PdNiF6(10-10) (R-3), 7.1 Å thick film by HSE12 => theoretical band gap E_g 1.17 eV